Simulation summary

According to GGA-PBEsol, ZrSi7C8 [Pm, no. 6] has a lowest optical phonon frequency at Γ (imaginary shown as negative) of 104.5 1/cm, an ε_∞ (isotropic average) of 9.094 and a n_∞ (orientational average) of 3.016.

At the GGA-PBEsol level, a sheet of SnSe2 (on the lattice of ZrSe2) shows a lowest optical phonon frequency at Γ (imaginary shown as negative) of 110.4 1/cm.